Compound & Theory & Remark & Static dielectric constant \\
\hline
amorphous In0.86Hf0.14Ox & r2SCAN & a learned potential made the glass & 17.5 \\
amorphous Ti0.78Nb0.22Ox & r2SCAN & a learned potential made the glass & 30.6 \\